[r2SCAN+rVV10] ZnAl2Te4(001) [I-4] with a VH2(110) [Fm-3m] overlayer (remark: this method failed a lab check: work of separation): ideal work of separation = 1.27 J/m^2
[DFT (r2SCAN)] MnFeCoRh (F-43m, cubic), (100) surface: surface energy σ = 2.40 J/m^2